Computed values

When the Cs₂ThH₂S₄ (110) surface (P1̄) (13.1 Å thick layer) is calculated with optPBE-vdW, the electron affinity is 2.32 eV.